DFT results

Formula; Case; Theory; Remark; Result
the reaction Rh(acac)3* → Rh(CH3C(O)CHC(CH2)O)(acac)2* + H* on Si-terminated MnP-type RhSi(011) (axes b < a < c); acac: acetylacetonate; optB88-vdW//rev-vdW-DF2; "the same calculation in rev-vdW-DF2 missed its lab check; the barrier may be too low, as DFT didn't follow the whole path"; "activation barrier from the adsorbed reactant 0.86 eV; energy of the transition state relative to the gas-phase reactant -0.99 eV"
reaction Ru(acac)3* → Ru(acac)2* + acac* on Ru(0001) precovered with 1.3 acac per nm²; 1.59 nm² cell, acac: acetylacetonate; r2SCAN+rVV10//rev-vdW-DF2; "the same calculation in rev-vdW-DF2 missed its lab check on clean surfaces' barriers; the barrier may be too high, as the path starts above the reactants' lowest state; DFT didn't follow the whole path"; activation barrier from the adsorbed reactant 0.82 eV
decomposition of adsorbed CCHCHCCCO to adsorbed CCHCHCC and adsorbed CO on the Mo(111) surface; -; optB88-vdW//rev-vdW-DF2; "the same calculation in rev-vdW-DF2 missed its lab check; the barrier may be too low, as DFT didn't follow the whole path"; activation barrier from the adsorbed reactant 0.65 eV
the reaction CH3C(CH)NH2* → CH3C(C)NH2* + H* on Co(0001); -; r2SCAN+rVV10//rev-vdW-DF2; the same calculation in rev-vdW-DF2 missed its lab check; activation barrier from the adsorbed reactant 0.67 eV
reaction Rh(acac)(cod)* → Rh(cyclo[CCH2CH2CHCHCH2CH2CH])(acac)* + H* on Rh(211); acac: acetylacetonate, cod: 1,5-cyclooctadiene; r2SCAN+rVV10//rev-vdW-DF2; "the same calculation in rev-vdW-DF2 missed its lab check; the slab's lower magnetic state isn't used"; "activation barrier from the adsorbed reactant 0.18 eV; energy of the transition state relative to the gas-phase reactant -3.44 eV"
Al(CH3)3I(ads) → Al(CH3)3(ads) + I(ads) on Al-terminated Al3Ta(110); -; rev-vdW-DF2; "this method missed its lab check; only an estimate, as no saddle converged"; activation barrier from the adsorbed reactant 0.23 eV
surface reaction CH2CCHC(CH2)O_ads → CH2CCHCCH2_ads + O_ads on NiSi(010) terminated by both Ni and Si atoms (axis convention b < a < c); -; RPBE//rev-vdW-DF2; -; activation barrier from the adsorbed reactant 1.03 eV
the reaction AlHI2* → AlHI* + I* on Al/Sc-terminated Al3Sc(111); -; r2SCAN+rVV10//rev-vdW-DF2; the same calculation in rev-vdW-DF2 missed its lab check; "activation barrier from the adsorbed reactant 0.14 eV; energy of the transition state relative to the gas-phase reactant -2.15 eV"
SiF3I(ads) → SiF3(ads) + I(ads) on Si-terminated NiSi2(111); -; optB88-vdW//rev-vdW-DF2; the same calculation in rev-vdW-DF2 missed its lab check; "activation barrier from the adsorbed reactant 0.35 eV; energy of the transition state relative to the gas-phase reactant -0.09 eV"
the reaction Ti(N(CH3)2)2* → Ti(N(CH3)2)* + N(CH3)2* on Al-terminated γ-TiAl(110); -; r2SCAN+rVV10//rev-vdW-DF2; "the same calculation in rev-vdW-DF2 missed its lab check; the energy of spin polarization is rev-vdW-DF2's; the slab's lower magnetic state isn't used"; activation barrier from the adsorbed reactant 1.25 eV
(CH3)3CNH(ads) → (CH3)3CN(ads) + H(ads) on Si-terminated TaSi2(10-12); -; optB88-vdW//rev-vdW-DF2; the same calculation in rev-vdW-DF2 missed its lab check; activation barrier from the adsorbed reactant 1.19 eV
the reaction Ir(CH2CHCH2)3* → Ir(CH2CHCH2)2* + CH2CHCH2* on Ir(111); -; rev-vdW-DF2; "this method missed its lab check; only an estimate, as no saddle converged"; "activation barrier from the adsorbed reactant 0.15 eV; energy of the transition state relative to the gas-phase reactant -1.21 eV"